{"compound": "Li3As2SbO6", "space_group": "C2/m", "method": "PW91", "effective mass of electrons [m_0]": 0.41}
{"compound": "YSc2N3", "space_group": "C2/m", "method": "GLLB-SC", "remark": "doubtful", "effective mass of electrons [m_0]": 0.30}
{"compound": "trigonal ordered YIn0.5Al0.5N2", "space_group": "No. 156", "method": "DFT-PBEsol", "effective mass of electrons [m_0]": 0.17}
{"compound": "HfTiSnSiO8", "space_group": "I-4m2", "system": "at 8 GPa", "method": "DFT-PBEsol", "effective mass of electrons [m_0]": 2.03}
{"compound": "tetragonal SrTi2GeO6", "space_group": "No. 123", "method": "DFT-PBEsol", "remark": "doubtful", "effective mass of electrons [m_0]": 0.57}
{"compound": "Rb5AgTe3", "space_group": "P-62m", "method": "DFT-r2SCAN", "effective mass of electrons [m_0]": 0.29}
{"compound": "tetragonal Sr2BiNbO6", "space_group": "No. 87", "system": "at 5 GPa", "method": "DFT (LDA)", "effective mass of electrons [m_0]": 0.55}
{"compound": "cubic RbCaBr3", "method": "DFT-PBEsol", "effective mass of electrons [m_0]": 0.35}
{"compound": "SiPH6F", "system": "2D form", "method": "DFT-PBEsol", "effective mass of electrons [m_0]": 0.48}
{"compound": "tetragonal BaCa2Sn3O9", "space_group": "No. 123", "system": "on the lattice of BaSr2Sn3O9", "method": "vdW-DF-cx", "effective mass of electrons [m_0]": 0.17}
{"compound": "tetragonal ordered KI0.5Br0.5", "space_group": "No. 123", "method": "DFT-r2SCAN", "effective mass of electrons [m_0]": 0.37}
{"compound": "tetragonal GeSc2S4", "space_group": "No. 119", "method": "DFT-PBE", "effective mass of electrons [m_0]": 0.43}